CoPdSi4 (space group No. 166) was studied in DFT (PBEsol), where its formation enthalpy equals -0.44 eV per atom.

C2N2Se (space group No. 64) was studied in HISS, where its calculated electronic band gap equals 5.48 eV.

YBaSe2F (space group No. 123) was studied in mBEEF, where its formation enthalpy equals -2.82 eV per atom.

ZrTaVMoS8 (space group Pmm2) was studied in HSE12s, where its calculated electronic band gap equals 0.00 eV.